First-principles data

Calculations on Mn<sub>2</sub>SeS (space group #187) (transition: Néel) with r²SCAN disordered spins, mean field yield a MFA antiferromagnetic ordering temperature T_N from disordered magnetic moments of 695 K.